First-principles data

compound  system  theory  remark  result
clean ruthenium (0001) surface  RuO4 adsorbed on a full inhibitor layer of HCOOH (bound by HCOOH → CHO2* + ½ H2; 7.6 per nm²), less one molecule per cell,, slab cell with a surface area of 1.57 nm²  transition-state theory on rev-vdW-DF2//r²SCAN+rVV10  not checked against measurements; the inhibitors move aside, over an unknown barrier; with estimated vibrations  Arrhenius E_a for molecular desorption at 250 °C 2.11 eV; common logarithm of k_des in s⁻¹ for the molecularly adsorbed species leaving intact at 150 °C -7.4; common logarithm of k_des in s⁻¹ for the molecularly adsorbed species leaving intact at 250 °C -2.6; common logarithm of k_des in s⁻¹ for the molecularly adsorbed species leaving intact at 350 °C 0.7
amorphous Si₃N₄ surface with 4.3 NH₂ nm⁻² and 4.3 NH nm⁻²  Mo(CO)6 adsorbed on a full inhibitor layer of CF3COOH (bound by CF3COOH + NH2* → C2O2F3* + NH3; 3.4 per nm²), slab cell with a surface area of 1.16 nm²  transition-state theory on r²SCAN+rVV10  not checked against measurements; one patch of a glass that a learned potential made; the slab has a lower form; with estimated vibrations  Arrhenius E_a for molecular desorption at 250 °C 0.58 eV; lg(A/s⁻¹) for desorption of the undissociated molecule, T = 250 °C 16.4; common logarithm of k_des in s⁻¹ for the molecularly adsorbed species leaving intact at 150 °C 9.5; common logarithm of k_des in s⁻¹ for the molecularly adsorbed species leaving intact at 250 °C 10.8; common logarithm of k_des in s⁻¹ for the molecularly adsorbed species leaving intact at 350 °C 11.7
methylated a-SiO₂ (SiOCH model) with 2.8 Si-CH₃ and 1.4 OH per nm²  pivalic acid adsorbed, slab cell with a surface area of 1.45 nm²  transition-state theory on r²SCAN+rVV10  not checked against measurements; one patch of a glass that a learned potential made; the slab may have a lower form  Arrhenius E_a for molecular desorption at 250 °C 0.79 eV; lg(A/s⁻¹) for desorption of the undissociated molecule, T = 250 °C 17.6; common logarithm of k_des in s⁻¹ for the molecularly adsorbed species leaving intact at 150 °C 8.1; common logarithm of k_des in s⁻¹ for the molecularly adsorbed species leaving intact at 250 °C 10.0; common logarithm of k_des in s⁻¹ for the molecularly adsorbed species leaving intact at 350 °C 11.2; common logarithm of k_des in s⁻¹ for the molecularly adsorbed species leaving intact at 450 °C 12.0
hydroxylated monoclinic ZrO2(-111), with 4.5 bridging OH per nm²  MoO2Cl2 adsorbed on a full inhibitor layer of trimethoxy(propyl)silane (bound by Si(nPr)(OMe)3 + H* → SiC5H13O2* + CH4O; 2.3 per nm²), less one molecule per cell,, 1.33 nm² cell  transition-state theory on optB88-vdW//r²SCAN+rVV10  not checked against measurements; with estimated vibrations  Arrhenius E_a for molecular desorption at 400 °C 2.26 eV; common logarithm of k_des in s⁻¹ for the molecularly adsorbed species leaving intact at 250 °C -3.2; common logarithm of k_des in s⁻¹ for the molecularly adsorbed species leaving intact at 400 °C 1.7; common logarithm of k_des in s⁻¹ for the molecularly adsorbed species leaving intact at 550 °C 4.8
clean TiN(100)  bis(cyclopentadienyl)ruthenium adsorbed on a full inhibitor layer of bis(dimethylamino)dimethylsilane (bound by SiMe2(NMe2)2 → SiC4H12N* + C2H6N*; 1.1 per nm²), slab cell with a surface area of 1.78 nm²  transition-state theory on r²SCAN+rVV10  not checked against measurements; its electronic state is in doubt; with estimated vibrations  Arrhenius E_a for molecular desorption at 250 °C 0.53 eV; lg(A/s⁻¹) for desorption of the undissociated molecule, T = 250 °C 16.3; common logarithm of k_des in s⁻¹ for the molecularly adsorbed species leaving intact at 150 °C 10.0; common logarithm of k_des in s⁻¹ for the molecularly adsorbed species leaving intact at 250 °C 11.2; common logarithm of k_des in s⁻¹ for the molecularly adsorbed species leaving intact at 350 °C 12.0
bare W(110)  bis(acetylacetonato)dioxomolybdenum adsorbed on a full inhibitor layer of aniline (bound by aniline → C6H6N* + ½ H2; 2.0 per nm²), 1.48 nm² cell  transition-state theory on optB88-vdW//r²SCAN+rVV10  not checked against measurements; with estimated vibrations  Arrhenius E_a for molecular desorption at 250 °C 4.33 eV; common logarithm of k_des in s⁻¹ for the molecularly adsorbed species leaving intact at 150 °C -28.7; common logarithm of k_des in s⁻¹ for the molecularly adsorbed species leaving intact at 250 °C -18.8; common logarithm of k_des in s⁻¹ for the molecularly adsorbed species leaving intact at 350 °C -12.2
bare Mo(110)  MoCl5 adsorbed on a full inhibitor layer of phenol (bound by phenol → C6H5O* + ½ H2; 2.6 per nm²), less one molecule per cell,, 1.54 nm² cell  transition-state theory on optB88-vdW//r²SCAN+rVV10  not checked against measurements; with estimated vibrations  Arrhenius E_a for molecular desorption at 400 °C 5.52 eV; common logarithm of k_des in s⁻¹ for the molecularly adsorbed species leaving intact at 250 °C -35.2; common logarithm of k_des in s⁻¹ for the molecularly adsorbed species leaving intact at 400 °C -23.3; common logarithm of k_des in s⁻¹ for the molecularly adsorbed species leaving intact at 550 °C -15.8
amorphous HfO₂ with 6.7 OH/nm²  HfCl4 adsorbed on a full inhibitor layer of 3-hexyne (bound by hexyne + H* → C6H11*; 2.5 per nm²), less one molecule per cell,, slab cell with a surface area of 1.19 nm²  transition-state theory on optB88-vdW//r²SCAN+rVV10  not checked against measurements; one patch of a glass that a learned potential made; with estimated vibrations  Arrhenius E_a for molecular desorption at 250 °C 1.74 eV; common logarithm of k_des in s⁻¹ for the molecularly adsorbed species leaving intact at 150 °C -3.1; common logarithm of k_des in s⁻¹ for the molecularly adsorbed species leaving intact at 250 °C 0.9; common logarithm of k_des in s⁻¹ for the molecularly adsorbed species leaving intact at 350 °C 3.6
amorphous Al₂O₃ with 7.2 OH/nm²  bis(ethylcyclopentadienyl)ruthenium adsorbed on a full inhibitor layer of acetylacetone (enol) (bound by Hacac + OH* → C5H7O2* + H2O; 3.6 per nm²), slab cell with a surface area of 1.11 nm²  transition-state theory on ωB97M-V//r²SCAN+rVV10  not checked against measurements; crowded by its periodic images; one patch of a glass that a learned potential made; the slab has a lower form; with estimated vibrations  Arrhenius E_a for molecular desorption at 250 °C 0.72 eV; common logarithm of k_des in s⁻¹ for the molecularly adsorbed species leaving intact at 150 °C 9.7; common logarithm of k_des in s⁻¹ for the molecularly adsorbed species leaving intact at 250 °C 11.3; common logarithm of k_des in s⁻¹ for the molecularly adsorbed species leaving intact at 350 °C 12.4
wurtzite CoO(0001) with 5.7 bridging OH per nm² (a model of native cobalt oxide)  HfCl4 adsorbed, slab cell with a surface area of 1.40 nm²  transition-state theory on rev-vdW-DF2//r²SCAN+rVV10  not checked against measurements; includes a rearrangement of the surface; this method nearly closes the oxide's gap  Arrhenius E_a for molecular desorption at 250 °C 2.57 eV; common logarithm of k_des in s⁻¹ for the molecularly adsorbed species leaving intact at 150 °C -13.5; common logarithm of k_des in s⁻¹ for the molecularly adsorbed species leaving intact at 250 °C -7.6; common logarithm of k_des in s⁻¹ for the molecularly adsorbed species leaving intact at 350 °C -3.6; common logarithm of k_des in s⁻¹ for the molecularly adsorbed species leaving intact at 450 °C -0.8
amorphous WO3 with 4.1 OH per nm² (a model of tungsten's native oxide)  tetrakis(dimethylamido)hafnium adsorbed on a full inhibitor layer of bis(dimethylamino)dimethylsilane (bound by SiMe2(NMe2)2 + 2 H* → SiC4H13N* + C2H7N; 2.0 per nm²), 1.46 nm² cell  transition-state theory on HSE06-D3(BJ)//r²SCAN+rVV10  not checked against measurements; one patch of a glass that a learned potential made; other bonds change too; with estimated vibrations  Arrhenius E_a for molecular desorption at 250 °C 0.72 eV; common logarithm of k_des in s⁻¹ for the molecularly adsorbed species leaving intact at 150 °C 10.5; common logarithm of k_des in s⁻¹ for the molecularly adsorbed species leaving intact at 250 °C 12.2
Cu₂O(100) with 5.6 bridging OH per 100 Å² (model for the native oxide on copper)  MoOCl4 adsorbed, slab cell with a surface area of 1.43 nm²  transition-state theory on r²SCAN+rVV10  not checked against measurements; an electron probably moves on adsorption  Arrhenius E_a for molecular desorption at 250 °C 2.72 eV; lg(A/s⁻¹) for desorption of the undissociated molecule, T = 250 °C 17.1; common logarithm of k_des in s⁻¹ for the molecularly adsorbed species leaving intact at 150 °C -15.3; common logarithm of k_des in s⁻¹ for the molecularly adsorbed species leaving intact at 250 °C -9.1; common logarithm of k_des in s⁻¹ for the molecularly adsorbed species leaving intact at 350 °C -4.9; common logarithm of k_des in s⁻¹ for the molecularly adsorbed species leaving intact at 450 °C -1.9
amorphous TiO2 with 4.1 OH per nm²  bis(ethylcyclopentadienyl)ruthenium adsorbed, 1.46 nm² cell  transition-state theory on HSE06-D3(BJ)//r²SCAN+rVV10  not checked against measurements; one patch of a glass that a learned potential made  Arrhenius E_a for molecular desorption at 250 °C 1.36 eV; common logarithm of k_des in s⁻¹ for the molecularly adsorbed species leaving intact at 150 °C 1.3; common logarithm of k_des in s⁻¹ for the molecularly adsorbed species leaving intact at 250 °C 4.4; common logarithm of k_des in s⁻¹ for the molecularly adsorbed species leaving intact at 350 °C 6.5; common logarithm of k_des in s⁻¹ for the molecularly adsorbed species leaving intact at 450 °C 8.0
amorphous InGaZnO₄ with 6.9 OH/nm²  bis(ethylcyclopentadienyl)ruthenium adsorbed, slab cell with a surface area of 1.16 nm²  transition-state theory on optB88-vdW//r²SCAN+rVV10  not checked against measurements; crowded by its periodic images; one patch of a glass that a learned potential made; the slab has a lower form  Arrhenius E_a for molecular desorption at 250 °C 1.30 eV; common logarithm of k_des in s⁻¹ for the molecularly adsorbed species leaving intact at 150 °C 2.5; common logarithm of k_des in s⁻¹ for the molecularly adsorbed species leaving intact at 250 °C 5.4; common logarithm of k_des in s⁻¹ for the molecularly adsorbed species leaving intact at 350 °C 7.4; common logarithm of k_des in s⁻¹ for the molecularly adsorbed species leaving intact at 450 °C 8.8
a-MoO₃ surface (4.1 OH nm⁻²) representing the native oxide of molybdenum  tetrakis(dimethylamido)hafnium adsorbed on a full inhibitor layer of ethanol (bound by EtOH + OH* → C2H5O* + H2O; 3.4 per nm²), less one molecule per cell,, slab cell with a surface area of 1.46 nm²  transition-state theory on optB88-vdW//r²SCAN+rVV10  not checked against measurements; a structure isn't fully relaxed; one patch of a glass that a learned potential made; with estimated vibrations  Arrhenius E_a for molecular desorption at 250 °C 2.19 eV; common logarithm of k_des in s⁻¹ for the molecularly adsorbed species leaving intact at 150 °C -5.7; common logarithm of k_des in s⁻¹ for the molecularly adsorbed species leaving intact at 250 °C -0.7; common logarithm of k_des in s⁻¹ for the molecularly adsorbed species leaving intact at 350 °C 2.7
bare (100)-oriented Si₀.₅Ge₀.₅ surface reconstructed into a p(2×2) pattern of tilted dimers  Ge2H6 adsorbed, slab cell with a surface area of 1.22 nm²  transition-state theory on rev-vdW-DF2//r²SCAN+rVV10  not checked against measurements; one random arrangement of the alloy  Arrhenius E_a for molecular desorption at 250 °C 0.50 eV; common logarithm of k_des in s⁻¹ for the molecularly adsorbed species leaving intact at 150 °C 10.1; common logarithm of k_des in s⁻¹ for the molecularly adsorbed species leaving intact at 250 °C 11.3; common logarithm of k_des in s⁻¹ for the molecularly adsorbed species leaving intact at 350 °C 12.0; common logarithm of k_des in s⁻¹ for the molecularly adsorbed species leaving intact at 450 °C 12.5
amorphous Si2N2O with 1.7 NH2, 3.4 OH and 3.4 NH per nm²  MoO2Cl2 adsorbed on a full inhibitor layer of (dimethylamino)trimethylsilane (bound by SiMe3(NMe2) + H* → SiC3H9* + C2H7N; 2.5 per nm²), less one molecule per cell,, 1.18 nm² cell  transition-state theory on r²SCAN+rVV10  not checked against measurements; one patch of a glass that a learned potential made; the slab has a lower form; with estimated vibrations  Arrhenius E_a for molecular desorption at 400 °C 1.13 eV; lg(A/s⁻¹) for desorption of the undissociated molecule, T = 400 °C 18.8; common logarithm of k_des in s⁻¹ for the molecularly adsorbed species leaving intact at 250 °C 7.9; common logarithm of k_des in s⁻¹ for the molecularly adsorbed species leaving intact at 400 °C 10.3; common logarithm of k_des in s⁻¹ for the molecularly adsorbed species leaving intact at 550 °C 11.9
amorphous Ta₂O₅ with 4.7 OH/nm²  MoCl5 adsorbed, slab cell with a surface area of 1.27 nm²  transition-state theory on HSE06-D3(BJ)//r²SCAN+rVV10  not checked against measurements; includes a surface proton's move; one patch of a glass that a learned potential made; the slab has a lower form  Arrhenius E_a for molecular desorption at 250 °C 2.69 eV; common logarithm of k_des in s⁻¹ for the molecularly adsorbed species leaving intact at 150 °C -13.9; common logarithm of k_des in s⁻¹ for the molecularly adsorbed species leaving intact at 250 °C -7.8; common logarithm of k_des in s⁻¹ for the molecularly adsorbed species leaving intact at 350 °C -3.6; common logarithm of k_des in s⁻¹ for the molecularly adsorbed species leaving intact at 450 °C -0.7